First-principles data

Formula & Space group & Method & Energy of mixing from PbSn2ZnS4 and PbSn2ZnSe4 in the Cm structure [meV/atom] \\
\hline
PbSn2ZnSeS3 & Cm & PBEsol0+SOC & 0.236 \\